HfO₂ [Pca2₁, no. 29], Y substituting for Hf next to Ta substituting for Hf, charge +1, spin 1/2, about C1 symmetry, nucleus: Y with 8 O at 2.18 to 3.04 Å, part of the defect, 2.37 Å from the atom with the most spin by r2SCAN on HSE06 geometries (remark: the electron may be partly the host's own) => Voronoi spin population of the atom -0.003 electrons